Crystal  Space group  System  Method  Ordering energy by a learned potential's cluster expansion [meV per atom]
NiFe2O4  P4122  pair: Fe Ni  PET-OMATPES, in a cluster expansion on structures that the potential relaxed and DFT didn't  38
orthorhombic Cu18Au6TlTe  Amm2, No. 38  pair: Au Cu  PET-MAD, in a cluster expansion on structures that the potential relaxed and DFT didn't  38